Computed values

At the r²SCAN level, CsVF6 (R-3m) shows a volume of 17.6 Å³ per atom.
At the r²SCAN level, Pu2SeF4 (#166) shows a volume of 15.9 Å³ per atom.